Calculated properties

* α-alumina in R3̄c, no. 167, Ti_Al-Zr_Al: HSE06 hybrid DFT (2+/1+) double donor level above the valence band 3.59 eV, (2+/1+) double donor level below the conduction band 4.51 eV, (1+/0) donor level above the valence band 5.04 eV, (1+/0) donor level below the conduction band 3.06 eV, (0/1-) acceptor level above the valence band 6.40 eV, (0/1-) acceptor level below the conduction band 1.71 eV
* osmium ditelluride in Pnnm, no. 58, Br_Te center: r2SCAN with HSE06 band edges (1+/0) donor level above the valence band 0.66 eV, (1+/0) donor level below the conduction band 0.46 eV, (0/1-) acceptor level above the valence band 0.96 eV, (0/1-) acceptor level below the conduction band 0.16 eV
* hexagonal antiperovskite Ba3SbN in P63/mmc, N vacancy: r2SCAN+rVV10 with HSE06 band edges (remark: further charges may be stable) (3+/2+) triple donor level above the valence band 0.22 eV, (3+/2+) triple donor level below the conduction band 1.21 eV, (2+/1+) double donor level above the valence band 1.09 eV, (2+/1+) double donor level below the conduction band 0.34 eV, (1+/0) donor level below the conduction band 0.01 eV
* monoclinic zirconia, Hᵢ center: r2SCAN meta-GGA (1+/1-) transition level above the valence band 3.23 eV
* K₃OI in Pm3̄m, no. 221, v_I center: DD-RSH-CAM (1+/0) donor level above the valence band 2.35 eV, (1+/0) donor level below the conduction band 1.88 eV, (0/1-) acceptor level above the valence band 3.44 eV, (0/1-) acceptor level below the conduction band 0.80 eV
* copper germanium sulfide in Imm2, no. 44, Cuᵢ center: HSE06 hybrid DFT (1+/0) donor level above the valence band 0.62 eV, (1+/0) donor level below the conduction band 0.02 eV
* AgCuCdGeSe4 in I-4, Nd on Cd's site: HSE06 hybrid DFT (remark: 4f levels left out) (1+/0) donor level above the valence band 0.81 eV, (1+/0) donor level below the conduction band 0.00 eV
* BiBaSe₂F in P4/nmm, no. 129, v_F center: DD-RSH-CAM (remark: By its imaginary polar vibration the perfect crystal would distort at 0 K, and these numbers are for the undistorted form) (1+/0) donor level above the valence band 0.99 eV, (1+/0) donor level below the conduction band 0.00 eV